aluminium (Al), substitutional Hf impurity / GGA-PBEsol (remark: this method missed its lab check) / principal value of the isotropic elastic dipole tensor, P (positive = expansive) 2.9 eV
zinc-blende SiGe (space group F-43m, no. 216), Zn at an interstitial site, ordered alloy, at the energy minimum of the migration path / HSE (remark: not checked against measurements) / principal value of the isotropic elastic dipole tensor, P, for q = 0 (positive = expansive) 7.4 eV